With rev-vdW-DF2 with spin-orbit coupling, we obtain for 4L GaS (AbbA/BaaB/AccA/CaaC) (sites labeled bottom to top, uppercase for anions and lowercase for cations) (remark: not checked against measurements) a share of the conduction band minimum on layer 1 from the bottom of 20 %, a share of the conduction band minimum on layer 2 from the bottom of 32 %, a share of the conduction band minimum on layer 3 from the bottom of 30 % and a share of the conduction band minimum on layer 4 from the bottom of 18 %.